crystal; theory; d_min(adatom–Au) at the lowest-energy adsorption site [Å]; vertical distance above the outermost atom of the clean surface, at the minimum-energy site [Å]; Bader charge at the lowest-energy site [e]; adatom local spin magnetic moment, magnitude, by Hirshfeld analysis at the energetically most favourable site [μB]; energy of the hcp hollow relative to the fcc hollow [eV]
single iron atom on the (111) face of gold; r²SCAN+rVV10; 2.51; 1.75; 0.67; 3.51; 0.047